In_3 cluster on β-Si3N4(10-10) with 4.5 NH2 and 4.5 NH groups per nm², lowest flat-lying form
functional: r2SCAN+rVV10
remark: the flat form isn't level
min. d(In–In), intracluster: 2.84 Å
closest contact with a surface N atom: 2.35 Å
net Bader charge of the cluster: -0.03 e
Hirshfeld-partitioned net spin moment on the supported cluster: 0.9 μB
cluster–substrate binding energy excluding the relaxation of the detached cluster (positive = bound): 1.65 eV

adsorbed In4 cluster on the basal plane of monolayer 1T-SnS2, lowest heaped or upright form
functional: r2SCAN+rVV10
min. d(In–In), intracluster: 3.16 Å
closest contact with a surface S atom: 2.66 Å
net Bader charge of the cluster: 2.17 e
Hirshfeld-partitioned net spin moment on the supported cluster: 0.0 μB
cluster–substrate binding energy excluding the relaxation of the detached cluster (positive = bound): 4.11 eV